| Compound | Space group | Case | Functional | Remark | ΔE<sub>sub</sub> [eV] |
|---|---|---|---|---|---|
| triclinic Cu<sub>3</sub>Nb<sub>2</sub>O<sub>8</sub> | P-1, triclinic | substitutional titanium impurity at the niobium site, 1-in-4 replacement | HSE06 | not the ground state; doubtful: it includes the strain energy of another functional's geometry | 1.31 |
| Hf2InN | P63/mmc | Zr substituting for Hf, 1 in 16 | vdW-DF2 | doubtful: it includes the strain energy of another functional's geometry | -0.24 |
| triclinic ScSbSe<sub>2</sub>Te | P1, triclinic | substitutional tin impurity at the antimony site (next to 6 Se), 1-in-6 replacement | PET-OMat-S+D3(BJ) (machine-learned potential) | - | -0.39 |
| trigonal ordered In<sub>0.75</sub>Al<sub>0.25</sub>As<sub>0.25</sub>Sb<sub>0.75</sub> | P3m1, trigonal | substitutional silicon impurity at the arsenic site, 1-in-4 replacement | rev-vdW-DF2 | doubtful: it includes the strain energy of another functional's geometry | 1.05 |
| stannite-type Cu2HgSnTe4 | - | Mg dopant on a Hg site (MgHg), 1 of 4 replaced | PBEsol | doubtful: it includes the strain energy of another functional's geometry | -1.16 |
| monoclinic ordered Cd<sub>0.5</sub>Zn<sub>0.5</sub>S<sub>0.75</sub>Te<sub>0.25</sub> | Pm, monoclinic | substitutional gallium impurity at the zinc site (next to 3 S and 1 Te), 1-in-8 replacement | r2SCAN | - | 1.34 |
| pyrite-type platinum pernitride | - | substitutional gold impurity at the platinum site, 1-in-8 replacement | LDA | doubtful: it includes the strain energy of another functional's geometry | 3.16 |
| orthorhombic Ag<sub>2</sub>CdSiS<sub>4</sub> | Pmn2<sub>1</sub>, orthorhombic | substitutional germanium impurity at the silicon site, 1-in-4 replacement | PET-OMat-S (machine-learned potential) | - | 0.93 |
| orthorhombic YbBr<sub>2</sub> (ytterbium(II) bromide) | Pbcn, orthorhombic | substitutional lanthanum impurity at the ytterbium site, 1-in-8 replacement | OFR2 | doubtful: a missing or small moment may come from starting with too little spin, or none | 2.14 |
| rhombohedral ordered In<sub>0.5</sub>Ga<sub>0.5</sub>MnO<sub>3</sub> | R3, rhombohedral | substitutional chlorine impurity at the oxygen site (3-fold site), 1-in-24 replacement | r2SCAN+rVV10 | - | 2.97 |
| orthorhombic Rh<sub>2</sub>Si | Pnma, orthorhombic | substitutional gallium impurity at the silicon site, 1-in-8 replacement | PBEsol | - | 0.96 |
| L12 PtNi<sub>3</sub> | - | substitutional copper impurity at the nickel site, 1-in-24 replacement | r2SCAN | - | 0.08 |
| chalcopyrite CdSiAs2 | I-42d | S substituting for As, 1 in 16 | HSE06 | doubtful: it includes the strain energy of another functional's geometry | 0.74 |
| hexagonal CaAu<sub>2</sub>In | P6<sub>3</sub>/mmc, hexagonal | substitutional tin impurity at the indium site, 1-in-8 replacement | r2SCAN | doubtful | 0.22 |
| tetragonal Rb<sub>2</sub>VCl<sub>5</sub>Br | I4mm, tetragonal | substitutional chromium impurity at the vanadium site, 1-in-4 replacement | PBEsol | - | 0.94 |
| tetragonal Y<sub>2</sub>CuZnAs<sub>2</sub>O<sub>2</sub> | P-4m2, tetragonal | substitutional gallium impurity at the zinc site, 1-in-4 replacement | vdW-DF2 | doubtful: it includes the strain energy of another functional's geometry | 0.10 |